First-principles data

Sc4HfN4 [R-3m], B at an interstitial site; DFT (r2SCAN); binding energy of an extra boron atom to the host lattice: 0.87 eV; partial atomic volume of a single added B atom: 5.5 Å3; total magnetic moment of the cell with one extra B atom relative to the pristine cell: 0.00 μB